Computed values

Formula	Symmetry	System	Theory	Remark	Result
low quartz (silica)	-	vacancy–F complex (VO–FO), charge 0, C1 symmetry	HSE06 at r²SCAN's lattice	-	F–Si bond length at the defect 1.581 Å
bulk Ge (Fd-3m) containing C_Ge defects at a site fraction of 0.463% (2.0×10²⁰ cm⁻³)	-	periodic array of neutral dopants, at the undoped r2SCAN lattice	DFT (r2SCAN)	not checked against measurements	calculated ΔEg from dopant-induced strain only 0.018 eV
α-quartz GeO2	P3121	Al on Ge's site	DD-RSH-CAM	not converged with the cell's size; the host's gap may be too wide; this method missed its lab check	(+3/0) transition level above the valence band 3.09 eV; (+3/0) transition level below the conduction band 5.58 eV
Li adatom on a free-standing 1H-MoS2 monolayer with a nearest-neighbour S divacancy in the top layer	-	-	HSE06+rVV10 on r²SCAN+rVV10 geometries	not checked against measurements	through-layer migration barrier for an atom landing on the upper face, relative to its landing site 4.69 eV; penetration barrier from below, relative to the landing site 4.61 eV
interstitial H near the interface of nitrided SiO2 on 4H-SiC(11-20)	-	3.8 Å into the amorphous SiO2 from interface 2, bonded to 1 N at charge +1, bonded to 1 Si at charge -1	hybrid DFT (HSE06)	one site in one model; a metastable level; this method missed its lab check	thermodynamic transition level ε(0/-1) relative to the 4H-SiC valence band maximum 1.18 eV; 0/-1 transition level below the CBM of 4H-SiC 1.96 eV; Et − Ev (0/-1), a-SiO2 3.75 eV; thermodynamic transition level (0/-1), energy below the conduction band minimum of amorphous SiO2 3.72 eV
rutile tin dioxide	P42/mnm, #136	substitutional Zn impurity at the Sn site (ZnSn)	DD-RSH-CAM	-	E_ZPL (electron capture, initial charge 0) 2.10 eV; lattice relaxation energy for electron capture by the 0 charge state 1.30 eV; average phonon energy ⟨ħω⟩ for electron trapping at a defect of charge 0 54 meV; lower-bound estimate of the Huang–Rhys parameter S for electron trapping in charge state 0 24.3; classical barrier for nonradiative electron capture in the 0 charge state 0.12 eV; vertical emission energy for radiative electron capture by the 0 state 0.80 eV
wet-etch reaction in which liquid water breaks the Si-Si bond of silicon modeled as a Si(SiH3)2(OH)-SiH3 cluster	-	2 further explicit waters, in pure water, a second alternative to the lowest path found, direct path with no adduct	PBE0-D3(BJ)/SMD//B3LYP-D4	this method missed its lab check	Gibbs free energy barrier at 25 °C (largest rise from the reactants or any preceding minimum) 118.6 kJ mol⁻¹
Sb2 Sr1 Zn1	Pnma, #62	r2SCAN structure, axes b < c < a	HSE06 + Boltzmann transport with a constant mean free path	the same calculation in r2SCAN missed its lab check; without dispersion, so weakly bound layers or chains may lie too far apart; its Fermi surface is small, so slight doping could change this greatly	initial slope dρ_H/dB of the ordinary Hall resistivity for B ∥ a at 295 K (negative if electron-like) 844 ×10⁻¹⁰ m³/C; ordinary Hall coefficient for B ∥ b and ωcτ ≪ 1 at 295 K (RH < 0 for electrons) -12.2 ×10⁻¹⁰ m³/C; low-field ordinary Hall coefficient RH at 295 K for B ∥ c 45.5 ×10⁻¹⁰ m³/C; direction-averaged ordinary low-field Hall coefficient RH at 295 K (negative for electrons) 292 ×10⁻¹⁰ m³/C
diamond cubic Si	Fd-3m	Tl on Si's site, charge 0, spin 1/2, about C3v symmetry, nucleus: Tl with 4 Si at 2.52 to 2.64 Å, part of the defect, 2.64 Å from the atom with the most spin	PBEsol on HSE06 geometries	probably depends on the cell's size	∫(ρ↑ − ρ↓) dV over the atom's Voronoi cell 0.060 electrons
CH3I on the (111) surface of nickel	-	-	optB88-vdW//rev-vdW-DF2	the same calculation in rev-vdW-DF2 missed its lab check	adsorbate binding energy (negative = attractive) -0.96 eV; formation energy referenced to gas-phase CH4, HI and H2 -0.33 eV
sapphire (alumina)	-	W in an interstitial position (W_i), with the pure elements as reservoirs	hybrid DFT (HSE06)	a lower state may be missing; an unsure finite-size correction; a hybrid suits this metal reservoir poorly; not checked against measurements	formation energy in the +6 charge state with the Fermi level at the valence band maximum -8.61 eV
CCOH on the (211) surface of iridium	-	-	rev-vdW-DF2	this method missed its lab check	formation energy referenced to gas-phase CH4, H2O and H2 1.98 eV
HfZrO4	Cmmm	Al on Zr's site	r²SCAN with HSE06 band edges + a polaron self-interaction correction	the host's gap may be too narrow; the carriers probably lie mostly on the host's atoms; this method missed its lab check	(0/-1) acceptor level above the valence band 0.99 eV; (0/-1) acceptor level below the conduction band 4.31 eV
Ru(0001)/double-layer graphene coincidence interface containing O	-	one solute atom per 0.82 nm², matched at 13:16 surface cells, rotated by 13.9°, graphene strained by -1% and -1%	rev-vdW-DF2	the same calculation in r2SCAN missed its lab check; an idealized interface, with no sites tried inside the graphene	Rice-Wang work-of-separation change ΔW_sep per segregated atom ending up on the exposed graphene (positive if strengthening) 2.74 eV
the gas-phase reaction Mg(OAc)2 → Mg(OAc) + OAc	-	-	a collision-limit estimate on ωB97M-V//PBE0-D3(BJ)	not checked against measurements	log10(k∞,max/s⁻¹) at 200 °C -40.3; log10(k∞,max/s⁻¹) at 300 °C -29.6; log10(k∞,max/s⁻¹) at 400 °C -22.2
Ca1 Cu2 Si2	I4/mmm, #139	(110) top surface, current along [1-11], single crystal with fully diffuse surfaces	r²SCAN + a Boltzmann size-effect model	not checked against measurements; its bulk resistivity comes from a calculation that missed its lab check	film resistivity ρ at t = 5 nm, T = 295 K 16.8 μΩ cm; film resistivity ρ at t = 10 nm, T = 295 K 12.4 μΩ cm; film resistivity ρ at t = 20 nm, T = 295 K 9.92 μΩ cm
freestanding HfO2 membrane with (011) faces and 8 cation layers, derived from the polar oIII polymorph (Pca2_1)	-	polar axis c, with 1 × (F⁻ added on the positive face and H⁺ added on the negative face) per 37 Å² cell	r²SCAN+rVV10	not checked against measurements	average bond length in cation layer 1 from the positive polar surface 2.066 Å; average bond length in cation layer 2 from the positive polar surface 2.126 Å; average bond length in cation layer 3 from the positive polar surface 2.133 Å; average bond length in cation layer 4 from the positive polar surface 2.131 Å; average bond length in cation layer 5 from the positive polar surface 2.130 Å; average bond length in cation layer 6 from the positive polar surface 2.129 Å
amorphous In-Ga-Zn-O (In:Ga:Zn = 2:2:1)	-	O atom (bonded to 2 In and 1 Ga at 1.85 to 2.15 Å), defect-free, quenched sample 6	DFT (r2SCAN)	such values missed their lab check; a learned potential made the glass	¹⁷O C_Q 2.84 MHz; asymmetry parameter of the nuclear quadrupole interaction 0.81
amorphous In-Ga-Zn-O (In:Ga:Zn = 1:3:2)	-	Ga atom (bonded to 5 O; to 4 O without the defect; 3.48 Å from the defect) at interstitial H (charge +1; as a hydroxyl; nearest metals Zn at 2.5 Å, In at 2.5 Å, Ga at 2.5 Å, Zn at 2.6 Å and In at 2.7 Å)	LAK on r²SCAN geometries	such values missed their lab check; a learned potential made the glass	⁷¹Ga C_Q 6.5 MHz
the aqueous cleavage of the Ge-Si bond of Ge(OSiH3)3-SiH3 (a cluster model of SiGe under its native oxide) by HF2⁻	-	3 further explicit waters, etchant at 1 mol/L, associative path	LC-ωPBE-D3(BJ)/SMD//B3LYP-D4	this method missed its lab check; B3LYP-D4 and ωB97M-V disagree, so the saddle may be misplaced; ωB97M-V's barriers for Ge and SiGe are far above those from measured etch rates	Gibbs free energy barrier at 25 °C (largest rise from the reactants or any preceding minimum) 185.2 kJ mol⁻¹; log10 of the pseudo-first-order Eyring rate constant per bond in s⁻¹ at 25 °C and 1 mol/L etchant -19.7
amorphous In-Ga-Zn-O (In:Ga:Zn = 10:1:1)	-	In atom (bonded to 5 O at 2.04 to 2.23 Å), defect-free, quenched sample 4	LAK on r²SCAN geometries	such values missed their lab check, which had only other elements; a learned potential made the glass	¹¹⁵In quadrupole coupling C_Q (eQV_zz/h) 293 MHz
Si adatom defect in free-standing monolayer WS2 (2H phase)	-	-	rev-vdW-DF2	not checked against measurements	formation energy when neutral (from diamond-structure Si) 3.29 eV
free pair of neutral nitrogen atoms	-	lowest electronic state found, spin-unrestricted	scalar-relativistic CCSD(T)	unlike r2SCAN's	number of spin-up minus spin-down electrons with the atoms 0.05 Å apart 0.00; number of spin-up minus spin-down electrons with the atoms 0.25 Å apart 0.00
reaction Zr(N(CH3)2)(Cp)* → Zr(Cp)* + N(CH3)2* on Si-terminated ZrSi2(021) (axes c < a < b)	-	-	rev-vdW-DF2	-	dTS(Zr-N), breaking bond 2.88 Å; ν‡ (magnitude of the imaginary frequency, fixed slab) 45 1/cm; Bader charge on the adsorbate in the transition state (net) 0.28 e; ΔZPE‡ (forward) -0.01 eV
aluminum nitride	P63mc, #186	As_Al at the (11-20) prismatic stacking fault, with a shift of 1/2[1-101], charge 0	HSE06 on r²SCAN geometries	not checked against measurements	segregation energy at the site closest to the fault plane (negative = bound) -0.916 eV
the transition state of the gas-phase reaction HfCpCl3 + cyclo[OSiH2OSiH2OSiH2OSiH2] → Hf(OSiH2OSiH2OSiH2OSiH2Cl)CpCl2	-	singlet path; second reactant: a molecular model of a siloxane ring of four Si; surface modeled: silica	ωB97X-D3(BJ)	-	r_Hf–Cl (breaking bond) 2.59 Å; Mayer bond index of the breaking Hf···Cl bond 0.48; r_Si–O (breaking bond) 1.94 Å; Mayer bond index of the breaking Si···O bond 0.56; d(Hf–O) of the forming bond 2.12 Å; BO_Mayer(Hf–O) of the forming bond 0.52
clean Si(001)-2×1, with one P atom just under the site	-	reaction AsH3(g) → AsH2* + H* (dissociative adsorption) at the two atoms of one dimer (bare Si and bare Si), 2.36 nm² cell	HSE06-D3(BJ)//r²SCAN+rVV10	r2SCAN+rVV10 missed its lab check on barriers; a lower path may exist; its electronic state is in doubt; the adsorbed state is at another site	ΔE‡ (from the adsorbed state) 0.58 eV
tetragonal P4mm PbTiO3(001) slab between two TiN(001) contacts held at the same potential	-	16 cation planes thick, ending in TiO2 below and PbO above, rock-salt TiN strained to fit the film, abrupt single-domain model, at the bottom electrode	RPBE on r²SCAN+rVV10 geometries	the same calculation in r2SCAN+rVV10 missed its lab check; the electrode is strained by up to 8.1%; sensitive to the k-mesh; carriers spilled into the film in r2SCAN+rVV10, so barriers and fields reflect a pinned band edge, not the interface; includes any change in the interface's bonding	change in the interfacial barrier EC − EF on ferroelectric switching (P away from minus toward the electrode) 0.28 eV
I transfer from adsorbed SiCl2I to the Mo/Si-terminated tetragonal MoSi2(110) surface to give SiCl2* and I*	-	-	rev-vdW-DF2	-	dTS(Si-I), breaking bond 3.62 Å; ν‡ (magnitude of the imaginary frequency, fixed slab) 3 1/cm; Bader charge on the adsorbate in the transition state (net) -0.50 e; ΔZPE‡ (forward) 0.00 eV
CH3NH* → CH3* + NH* reaction on silicon-terminated IrSi(011) (axes b < a < c)	-	-	rev-vdW-DF2	-	dTS(C-N), breaking bond 2.13 Å; ν‡ (magnitude of the imaginary frequency, fixed slab) 572 1/cm; Bader charge on the adsorbate in the transition state (net) -0.83 e; ΔZPE‡ (forward) -0.13 eV
reaction CClI(g) → CI(g) + Cl(g)	-	-	ωB97M-V//ωB97X-D3(BJ)	not checked against measurements	BDE at 0 K 3.46 eV
gaseous MoCp(NH2)2⁻	-	triplet, anion of: diamido(cyclopentadienyl)molybdenum	B2GP-PLYP-D3(BJ)//ωB97X-D3(BJ)	the singlet is spin-contaminated, so the true gap may differ much; a ground state's spin is unsure	Eel(S = 0) − Eel(S = 1) 0.01 eV